rev-vdW-DF2 gives 1T-PtSe<sub>2</sub> a DOS within ~0.4 eV of E<sub>F</sub> of 0.290 states/eV per atom.
r2SCAN-L predicts that CoCN<sub>2</sub> [P6<sub>3</sub>/mmc] (remark: doubtful: a missing or small moment may come from starting with too little spin, or none) has a DOS within ~0.4 eV of E<sub>F</sub> of 0.363 states/eV per atom.
AM05 predicts that MnV<sub>2</sub> [I4<sub>1</sub>/amd] has a DOS within ~0.4 eV of E<sub>F</sub> of 1.080 states/eV per atom, a DOS spin polarization near E<sub>F</sub> of 4.18 % and a largest on-site spin moment of 2.301 Bohr magnetons.
DFT-PBEsol gives PdCuP<sub>2</sub> [P-3m1] a DOS within ~0.4 eV of E<sub>F</sub> of 0.420 states/eV per atom and a frequency of the highest optical mode at Γ in the computed cell of 318.6 cm⁻¹.
DFT-PBEsol predicts that Pt<sub>4</sub>PdAu [P2/m] has a DOS within ~0.4 eV of E<sub>F</sub> of 1.341 states/eV per atom, a frequency of the highest optical mode at Γ in the computed cell of 205.7 cm⁻¹ and an energy of mixing ΔE<sub>mix</sub> (reference states: Pt<sub>2</sub>Pd and Pt<sub>2</sub>Au, both in space group I4/mmm) of -6.781 meV/atom.
DFT-PBEsol predicts that Hf<sub>3</sub>V<sub>3</sub>C<sub>5</sub>N [P4/mmm] has a DOS within ~0.4 eV of E<sub>F</sub> of 0.513 states/eV per atom and a largest on-site spin moment of 0.175 Bohr magnetons.
HISS predicts that FeSi-type RhSn has a DOS within ~0.4 eV of E<sub>F</sub> of 0.231 states/eV per atom.
r2SCAN+D3(BJ) gives Re<sub>5</sub>S<sub>6</sub>Se<sub>4</sub> [Cm] a DOS within ~0.4 eV of E<sub>F</sub> of 0.343 states/eV per atom.
BLYP predicts that VPd<sub>3</sub> [R-3m] has a DOS within ~0.4 eV of E<sub>F</sub> of 1.075 states/eV per atom, a DOS spin polarization near E<sub>F</sub> of 71.92 % and a largest on-site spin moment of 1.569 Bohr magnetons.
optB88-vdW predicts that La2Ti4Pd3Rh [Amm2] has a DOS within ~0.4 eV of E<sub>F</sub> of 0.999 states/eV per atom.
DFT (LDA) gives Ru<sub>2</sub>AlSn [P4/mmm] a DOS within ~0.4 eV of E<sub>F</sub> of 0.523 states/eV per atom.
DFT (LDA) gives MgAgF4 [P21/c] a DOS within ~0.4 eV of E<sub>F</sub> of 0.350 states/eV per atom.
DFT (LDA) gives Ag<sub>3</sub>Cd<sub>2</sub>BiO<sub>6</sub> [C2/m] (biaxially strained by -1% in the (010) plane) a DOS within ~0.4 eV of E<sub>F</sub> of 0.247 states/eV per atom, a total energy per atom referenced to zero strain of 2.028 meV/atom and a mean biaxial stress (tension positive) of -2.165 GPa.
DFT-HSE06 predicts that TaNb<sub>2</sub>Mo<sub>2</sub>Rh [I4mm] (at p = 12 GPa) has a DOS within ~0.4 eV of E<sub>F</sub> of 0.452 states/eV per atom.
HSE12 predicts that ZrTi<sub>4</sub>VN<sub>6</sub> [P3m1] has a DOS within ~0.4 eV of E<sub>F</sub> of 0.307 states/eV per atom.
TM predicts that rock-salt ZrN has a DOS within ~0.4 eV of E<sub>F</sub> of 0.332 states/eV per atom.
r2SCAN+SOC predicts that TaMo<sub>3</sub> [Immm] has a DOS within ~0.4 eV of E<sub>F</sub> of 0.476 states/eV per atom.
vdW-DF2 gives Sr<sub>2</sub>P [R-3m] a DOS within ~0.4 eV of E<sub>F</sub> of 0.560 states/eV per atom.
DFT-PBEsol gives AgAuSb [P4/nmm] a DOS within ~0.4 eV of E<sub>F</sub> of 0.299 states/eV per atom and a frequency of the highest optical mode at Γ in the computed cell of 160.2 cm⁻¹.
HSE12 gives Zr<sub>8</sub>LiPdAg<sub>2</sub> [I4/mmm] (+3% shear deformation between [100] and [001]) a DOS within ~0.4 eV of E<sub>F</sub> of 0.411 states/eV per atom, a total energy per atom referenced to zero strain of 3.181 meV/atom and a shear stress τ of 1.679 GPa.
DFT-PBEsol predicts that NiB [C2/m] has a DOS within ~0.4 eV of E<sub>F</sub> of 0.330 states/eV per atom and a frequency of the highest optical mode at Γ in the computed cell of 775.8 cm⁻¹.
r2SCAN+SOC gives TaNbW<sub>2</sub>Mo<sub>8</sub> [P-1] (biaxially strained by -1.2% in the (100) plane) a DOS within ~0.4 eV of E<sub>F</sub> of 0.471 states/eV per atom.
HISS gives MnFe<sub>2</sub>Al<sub>3</sub> [Cmmm] a DOS within ~0.4 eV of E<sub>F</sub> of 0.274 states/eV per atom and a largest on-site spin moment of 3.942 Bohr magnetons.
DFT-PBEsol predicts that Fe3GaSi2 [P4/mmm] has a DOS within ~0.4 eV of E<sub>F</sub> of 0.640 states/eV per atom and a frequency of the highest optical mode at Γ in the computed cell of 442.3 cm⁻¹.
DFT-r2SCAN gives Ag<sub>4</sub>O<sub>3</sub> [I4<sub>1</sub>/amd] a DOS within ~0.4 eV of E<sub>F</sub> of 0.416 states/eV per atom.
SCAN predicts that Ti<sub>2</sub>PdAl<sub>8</sub> [P4/mmm] has a DOS within ~0.4 eV of E<sub>F</sub> of 0.459 states/eV per atom.
BLYP gives ZrSc7Sb4 [I-42m] a DOS within ~0.4 eV of E<sub>F</sub> of 0.884 states/eV per atom.
DFT-r2SCAN predicts that Sr<sub>4</sub>Sc<sub>4</sub>In<sub>3</sub>Ga [I4mm] has a DOS within ~0.4 eV of E<sub>F</sub> of 0.597 states/eV per atom, a frequency of the highest optical mode at Γ in the computed cell of 232.0 cm⁻¹ and an energy of mixing ΔE<sub>mix</sub> (reference states: SrScIn and SrScGa, both in space group P4/nmm) of 4.391 meV/atom.
rVV10 predicts that Ti2NbSe6 [R-3] has a DOS within ~0.4 eV of E<sub>F</sub> of 0.528 states/eV per atom, a G<sub>Hill</sub> of 25.34 GPa, a Hill Young's modulus E<sub>H</sub> of 62.93 GPa, an elastic stiffness constant C<sub>11</sub> of 117.0 GPa, an elastic stiffness constant C<sub>12</sub> of 28.39 GPa and an elastic stiffness constant C<sub>13</sub> of 15.21 GPa.
DFT-PBEsol predicts that Au4Ca4BiSb3 [P-43m] has a DOS within ~0.4 eV of E<sub>F</sub> of 0.104 states/eV per atom, a G<sub>Hill</sub> of 30.58 GPa, a Hill Young's modulus E<sub>H</sub> of 79.14 GPa, a frequency of the highest optical mode at Γ in the computed cell of 207.1 cm⁻¹, an energy of mixing ΔE<sub>mix</sub> (reference states: AuCaBi and AuCaSb, both in space group F-43m) of 1.861 meV/atom and an isotropic Poisson ratio (VRH) of 0.294.
BEEF-vdW predicts that MgHgIrCu<sub>3</sub> [R3m] has a DOS within ~0.4 eV of E<sub>F</sub> of 0.432 states/eV per atom and an energy of mixing ΔE<sub>mix</sub> (reference states: Mg<sub>2</sub>IrCu<sub>3</sub> and Hg<sub>2</sub>IrCu<sub>3</sub>, both in space group R-3m) of -29.93 meV/atom.
HSE06+D3(BJ) gives ZrSnSe<sub>2</sub>Te<sub>2</sub> [Pm] a DOS within ~0.4 eV of E<sub>F</sub> of 0.198 states/eV per atom.